Computed values

Crystal	Space group	Case	Functional	Result
ScBAs$_2$	No. 8	-	DFT (PBE)	lattice parameter a 15.41 angstrom; unit-cell parameter b 3.452 angstrom; unit-cell edge length c 8.264 angstrom; mass density 4.872 g/cc; mean nearest-neighbour (NN) spacing 2.241 angstrom; angle β between the conventional lattice vectors a and c 106.9 degrees
SnGeSi$_2$O$_8$	No. 1	(001)-plane biaxial strain: +1.5%	DFT (r2SCAN)	largest Ge–ligand distance in the first coordination shell 1.754 angstrom; strain along the (001) plane normal -0.615 %
Cd5S3Te2	I-4m2	-	Stillinger-Weber (force field)	volume 28.2 Å³/atom
AlZnLa$_6$C$_2$	No. 123	-	SevenNet-l3i5 (machine-learned potential)	volume 28.3 Å³/atom